First-principles data

* NaPN2 (space group I-42d), fixed CuPN2 cell: PBEsol lowest optical-branch frequency at the BZ center (negative for an imaginary mode) 166.4 1/cm, average ε_∞ 3.990, n_avg (long-wavelength limit, mean over directions) 1.998, birefringence n_∥ − n_⊥ relative to the optic axis 0.110
* CoIr3Sb4Se4 (space group R3), fixed CoIr3Sb4Te4 cell: HSE06 lowest optical-branch frequency at the BZ center (negative for an imaginary mode) 93.40 1/cm